Simulation summary

| Compound | Symmetry | Method | Result |
|---|---|---|---|
| TiRhSi$_2$ | Pnma | r2SCAN meta-GGA | elastic tensor component C$_{44}$ 95.0 GPa; elastic tensor component C$_{55}$ 103 GPa; elastic tensor component C$_{66}$ 108 GPa |
| Mn$_2$Pt$_9$In | P4/mmm | r2SCAN meta-GGA | elastic tensor component C$_{11}$ 301 GPa; elastic tensor component C$_{12}$ 187 GPa; elastic tensor component C$_{13}$ 184 GPa; elastic tensor component C$_{33}$ 297 GPa; elastic tensor component C$_{44}$ 90.0 GPa; elastic tensor component C$_{66}$ 100 GPa |
| Mg$_2$PdF$_8$ | C2/m | r2SCAN meta-GGA | elastic tensor component C$_{11}$ 136 GPa; elastic tensor component C$_{12}$ 34.7 GPa; elastic tensor component C$_{13}$ 51.7 GPa; elastic tensor component C$_{22}$ 176 GPa; elastic tensor component C$_{23}$ 45.1 GPa; elastic tensor component C$_{33}$ 134 GPa |
| Y$_6$AsP$_3$Se$_2$ | C2/m | r2SCAN meta-GGA | elastic tensor component C$_{11}$ 197 GPa; elastic tensor component C$_{12}$ 29.9 GPa; elastic tensor component C$_{13}$ 35.4 GPa; elastic tensor component C$_{22}$ 164 GPa; elastic tensor component C$_{23}$ 68.5 GPa; elastic tensor component C$_{33}$ 155 GPa |
| DyAl$_3$ | R$\bar{3}$m | r2SCAN meta-GGA | elastic tensor component C$_{11}$ 131 GPa; elastic tensor component C$_{12}$ 34.8 GPa; elastic tensor component C$_{13}$ 55.5 GPa; elastic tensor component C$_{33}$ 168 GPa; elastic tensor component C$_{44}$ 76.7 GPa; elastic tensor component C$_{14}$ -3.3 GPa |
| Ta$_3$SiTe$_6$ | Pnma | r2SCAN+rVV10 | elastic tensor component C$_{11}$ 144 GPa; elastic tensor component C$_{12}$ 10.2 GPa; elastic tensor component C$_{13}$ 33.7 GPa; elastic tensor component C$_{22}$ 43.4 GPa; elastic tensor component C$_{23}$ 11.5 GPa; elastic tensor component C$_{33}$ 134 GPa |
| HfNbSi$_2$As$_2$ | P4mm | r2SCAN meta-GGA | elastic tensor component C$_{11}$ 266 GPa; elastic tensor component C$_{12}$ 87.2 GPa; elastic tensor component C$_{13}$ 76.7 GPa; elastic tensor component C$_{33}$ 301 GPa; elastic tensor component C$_{44}$ 76.3 GPa; elastic tensor component C$_{66}$ 142 GPa |
| pure-silica chabazite (silicon dioxide) | - | r2SCAN meta-GGA | elastic tensor component C$_{11}$ 98.3 GPa; elastic tensor component C$_{12}$ 64.5 GPa; elastic tensor component C$_{13}$ 62.5 GPa; elastic tensor component C$_{33}$ 64.7 GPa; elastic tensor component C$_{44}$ 25.4 GPa; elastic tensor component C$_{14}$ 3.7 GPa |
| Y$_3$ZrP$_4$ | Cmmm | r2SCAN meta-GGA | elastic tensor component C$_{44}$ 56.2 GPa; elastic tensor component C$_{55}$ 104 GPa; elastic tensor component C$_{66}$ 56.9 GPa |
| LaCoGa | P2$_1$/c | r2SCAN meta-GGA | elastic tensor component C$_{11}$ 108 GPa; elastic tensor component C$_{12}$ 57.6 GPa; elastic tensor component C$_{13}$ 47.5 GPa; elastic tensor component C$_{22}$ 87.0 GPa; elastic tensor component C$_{23}$ 55.4 GPa; elastic tensor component C$_{33}$ 124 GPa |
| ZnFeGe$_2$O$_6$ | C2/c | r2SCAN+U | elastic tensor component C$_{46}$ 16.3 GPa |
| Ba$_2$CaYSe$_4$ | P2/m | r2SCAN+rVV10 | elastic tensor component C$_{44}$ 46.2 GPa; elastic tensor component C$_{55}$ 44.8 GPa; elastic tensor component C$_{66}$ 31.7 GPa; elastic tensor component C$_{15}$ -15.9 GPa; elastic tensor component C$_{25}$ 16.5 GPa; elastic tensor component C$_{35}$ -0.4 GPa |
| LaCr$_6$S$_8$ | R$\bar{3}$ | r2SCAN meta-GGA | elastic tensor component C$_{11}$ 105 GPa; elastic tensor component C$_{12}$ 30.7 GPa; elastic tensor component C$_{13}$ 47.0 GPa; elastic tensor component C$_{33}$ 167 GPa; elastic tensor component C$_{44}$ 38.5 GPa; elastic tensor component C$_{14}$ 10.0 GPa |
| ErReB$_4$ | Pbam | r2SCAN meta-GGA | elastic tensor component C$_{11}$ 526 GPa; elastic tensor component C$_{12}$ 113 GPa; elastic tensor component C$_{13}$ 110 GPa; elastic tensor component C$_{22}$ 526 GPa; elastic tensor component C$_{23}$ 115 GPa; elastic tensor component C$_{33}$ 485 GPa |
| Cu$_2$HfSe$_3$ | P2$_1$/m | r2SCAN+rVV10 | elastic tensor component C$_{46}$ 13.3 GPa |
| Ca2LaAg2Sn2 | R-3m | r2SCAN meta-GGA | elastic tensor component C$_{11}$ 110 GPa; elastic tensor component C$_{12}$ 39.4 GPa; elastic tensor component C$_{13}$ 21.2 GPa; elastic tensor component C$_{33}$ 55.2 GPa; elastic tensor component C$_{44}$ 31.4 GPa; elastic tensor component C$_{14}$ 4.0 GPa |